Within r²SCAN+D3(BJ), the (101) surface of Bi2O2S (I4/mmm) (10.9 Å film) is found to have an electron affinity of 2.84 eV.
A nanosheet of ScBiSSeTe was studied in DFT-LDA (remark: doubtful), where its electron affinity equals 5.21 eV.
The (11-20) surface of CdZnTe2 (R3m) (9.0 Å film) was studied in GGA-PBEsol, where its electron affinity equals 3.87 eV.
A nanosheet of CdTeMoO$_{6}$ (#113) (number of layers: 1) was studied in DFT-LDA, where its electron affinity equals 5.21 eV.
A nanosheet of ScCl$_{3}$ (#148) (3L) was studied in HSE, where its electron affinity equals 3.67 eV.
Within r²SCAN, the (100) surface plane of GeSi$_{3}$ (#31) (d$_{slab}$ = 5.9 Å, hydrogen termination) is found to have an electron affinity of 2.86 eV.
The (001) surface plane of LiInO$_{2}$ (#141) (t$_{film}$ = 7.0 Å) was studied in HSE06@PBE, where its electron affinity equals 4.10 eV.
Within GGA-PBE, the (110) surface plane of Mg$_{4}$ZnO$_{5}$ (#87) (t$_{film}$ = 18.9 Å) is found to have an electron affinity of 2.25 eV.
The (11-20) surface plane of Al$_{2}$PAs (#160) (t$_{film}$ = 9.9 Å) was studied in GGA-PBE, where its electron affinity equals 4.58 eV.
Within PBE0@PBE, the (010) surface plane of Sr$_{3}$P$_{4}$ (#43) (t$_{film}$ = 12.9 Å) is found to have an electron affinity of 1.73 eV.
Within DFT-LDA, a nanosheet of B$_{4}$C$_{2}$SeS (remark: doubtful) is found to have an electron affinity of 3.56 eV.
Within GGA-PBE, the (101) surface plane of SrFe$_{2}$As$_{2}$ (#139) (t$_{film}$ = 3.8 Å) is found to have an electron affinity of 4.28 eV.
Within HSE06@PBE, the (100) surface of CdZn2S2Se (Imm2) (4.0 Å film) is found to have an electron affinity of 3.26 eV.
The (010) surface of LaYO3 (P21/m) (5.6 Å film) was studied in WC, where its electron affinity equals 0.61 eV.
A nanosheet of GeSiP$_{2}$ (#8) (2L) was studied in DFT-LDA, where its electron affinity equals 4.32 eV.
Within LAK, the (001) surface of CoSbS (P213) (11.7 Å film) is found to have an electron affinity of 4.44 eV.
Within r²SCAN, the (101) surface of NaGaTe2 (I4/mcm) (15.5 Å film) is found to have an electron affinity of 4.19 eV.
A neutral tellurium monovacancy (V_Te) (site 4 of 4) in a sheet of ordered BiSbSe0.5S0.5Te2 (20-atom cell) was studied in AM05 (remark: doubtful), where its electron affinity equals 5.03 eV.
The (110) surface plane of zincblende BP (#216) (t$_{film}$ = 8.0 Å) was studied in GGA-PBE, where its electron affinity equals 5.13 eV.
Within HSE06@PBE, the (001) surface plane of rocksalt CaO (#225) (t$_{film}$ = 19.4 Å) is found to have an electron affinity of 1.01 eV. Experiment gives CaO (Fm-3m) an electron affinity of 0.8 eV (approximate).
Within optB88-vdW, a sheet of β-V2O5 (P21/m) (2 layers) is found to have an electron affinity of 7.53 eV. In experiments on V2O5 (Pmmn), the electron affinity is 6.46 eV.
Within GGA-PBEsol, a nanosheet of SnPt$_{2}$S$_{2}$Se$_{4}$ (#5) (number of layers: 1) is found to have an electron affinity of 4.26 eV.
A nanosheet of CdTiCl$_{6}$ was studied in GGA-PBEsol, where its electron affinity equals 5.74 eV.
A nanosheet of tetragonal BiOI (#129) (3L) was studied in PBE+D3, where its electron affinity equals 4.72 eV.